First-principles data

rev-vdW-DF2 run on AlI3 adsorbed on Al/Ni-terminated NiAl(110) finished: shortest interfacial Al–Ni bond, adsorbate Al to surface Ni = 2.30 angstrom, shortest adsorbate-surface Al-Al bond length = 3.16 angstrom, shortest interfacial I–Al bond, adsorbate I to surface Al = 3.08 angstrom, shortest interfacial I–Ni bond, adsorbate I to surface Ni = 2.81 angstrom, longest Al-I bond length in the adsorbate = 2.69 angstrom